Compound, Symmetry, Functional, Remark, Bulk over shear modulus, Longitudinal sound speed [km/s], Transverse sound speed [km/s], Mean sound speed [km/s], Debye temperature [K], Minimum lattice thermal conductivity [W/(m K)]
Rb2MoO3(SeO3), "Pnma, #62", r2SCAN meta-GGA, -, 1.61, 3.40, 1.98, 2.20, 252, 0.61
Mn5Co6Si, "Immm, #71", r2SCAN meta-GGA, "metallic, and in good metals electrons carry most of the heat", 1.67, 6.92, 3.99, 4.43, 589, 1.7
MgAu2Zn2Ga2, "C2/m, #12", r2SCAN meta-GGA, "metallic, and in good metals electrons carry most of the heat", 4.27, 3.50, 1.48, 1.67, 193, 0.54
Co5IrGa6, "Cmmm, #65", r2SCAN meta-GGA, "metallic, and in good metals electrons carry most of the heat", 2.31, 5.37, 2.81, 3.15, 408, 1.2
Cu3Zn2Al2, "R-3m, #166", r2SCAN meta-GGA, "metallic, and in good metals electrons carry most of the heat", 2.61, 5.28, 2.66, 2.98, 370, 1.0
Sc6Ni5Ir, "Cmmm, #65", r2SCAN meta-GGA, "metallic, and in good metals electrons carry most of the heat", 2.49, 5.39, 2.76, 3.09, 366, 0.96
C6H16Cl2N2O3, P21, r2SCAN+rVV10, -, 4.77, 4.30, 1.74, 1.97, 275, 0.95
Mg3AgZn8, "R3m, #160", r2SCAN meta-GGA, "metallic, and in good metals electrons carry most of the heat", 1.83, 4.76, 2.68, 2.98, 354, 0.90
MnZr2S4, C2/m, r2SCAN meta-GGA, "metallic, and in good metals electrons carry most of the heat", 1.63, 5.45, 3.17, 3.51, 388, 0.90
C34H32CoN6O6, "P-1, #2", r2SCAN+rVV10, -, 2.48, 4.24, 2.17, 2.43, 345, 1.1
V23C6, "Fm-3m, #225", r2SCAN meta-GGA, "metallic, and in good metals electrons carry most of the heat", 2.13, 7.85, 4.22, 4.71, 625, 1.8
Bi3AuO6, "P2/m, #10", r2SCAN meta-GGA, -, 2.88, 3.63, 1.77, 1.99, 238, 0.64